First-principles data

At the RPBE level, cubic As1 B1 [#216] (in shear on (111) along [1-10], other stresses relaxed) (remark: the same calculation in r2SCAN missed its lab check) shows a theoretical strength in shear τth (first local maximum of the Cauchy stress) of 20.0 GPa.
According to PBEsol, orthorhombic Hf1 Si2 [#63] (C49 structure, axes c < a < b, in shear on (100) along [001], other stresses relaxed) (remark: the same calculation in r2SCAN missed its lab check; in r2SCAN an instability sets in before the peak) has a theoretical strength in shear τth (first local maximum of the Cauchy stress) of 18.6 GPa.
According to PBEsol, GaN [F-43m] (in shear on (111) along [11-2], other stresses relaxed) (remark: the same calculation in r2SCAN missed its lab check; another distortion may set in much earlier) has a theoretical strength in shear τth (first local maximum of the Cauchy stress) of 16.1 GPa.